DFT results

tetragonal MgMoRh2 intermetallic (P4/mmm) was studied in DFT-PBEsol (remark: doubtful), where its average Fermi velocity equals 4.916 10⁵ m/s.

When unstrained Pb3O4 (red lead, P42/mbc) is measured, the band gap is 2.14 eV. Within M06-SX, orthorhombic lead oxide Pb3O4 (Pbam) ((100)-plane biaxial strain: +0.75%) is found to have a theoretical bandgap energy of 2.10 eV.

Within DFT-r2SCAN, orthorhombic Hf2NbIn intermetallic (Cmmm) is found to have an a-axis length of 4.980 angstrom, a b lattice parameter of 4.973 angstrom, a unit cell dimension c of 6.747 angstrom, a density of 11.22 g/cc, a mean nearest-neighbour (NN) spacing of 2.971 angstrom and a mean separation ⟨d⟩ between niobium and its 8 closest neighbors of 2.937 angstrom.

Within DFT-r2SCAN, orthorhombic cesium palladium selenide Cs2PdSe2 (Immm) (using the Cs2PdS2 cell parameters) is found to have a mean nearest-neighbour (NN) spacing of 2.886 angstrom and a ⟨d_NN⟩ (Se site, 2-fold coordination) of 2.471 angstrom.

Within DFT-PBEsol, TaNbCo3Ag (R3m) (on the lattice of TaNbCo3Cu) is found to have a frequency of the lowest Γ-point optical mode (negative values denote imaginary frequencies) of -106.2 1/cm.

trigonal potassium rubidium tin chloride KRbSnCl6 (P3m1) was studied in SOGGA, where its heat of formation equals -1.49 eV per atom.

Within DFT-r2SCAN, tetragonal strontium palladium copper germanide SrPdCuGe2 (I-4m2) is found to have an average volume per atom of 19.2 A^3/atom.

Al4Nb7Mo (I4/mmm) was studied in DFT (LDA), where its N(E) within ~0.4 eV of E_F equals 0.803 states/eV per atom.

tetragonal cesium cadmium phosphide CsCd4P3 (P4/mmm) was studied in DFT-PBEsol, where its theoretical bandgap energy equals 0.43 eV.

La2ZnSi (Amm2) was studied in HSE12, where its theoretical bandgap energy equals 0.00 eV.

Within PET-OMat-S (machine-learned potential), trigonal Mg3Zn5S5Te3 (P3m1) is found to have an average volume per atom of 24.8 A^3/atom.

trigonal magnesium mercury sulfide MgHg3S4 (P3m1) was studied in PET-OMat-S (machine-learned potential) (remark: without LO-TO splitting), where its top zone-centre optical mode equals 331 1/cm.